First-principles data

crystal & space group & case & functional & remark & result \\
\hline
Zn$_{3}$InAlSe$_{6}$ & R3 & +3% (0001) biaxial strain & PBEsol & - & hole eff. mass (directional harmonic avg.) 0.372 m_e; 50th-percentile optical transition energy 4.834 eV; strain energy E$_{s}$ 11.04 meV per atom; average of the two in-plane principal stresses (tension taken as positive) 2.386 GPa \\
Ca2MnBr6 & R-3 & - & r2SCAN+rVV10 & doubtful & hole eff. mass (directional harmonic avg.) 4.672 m_e \\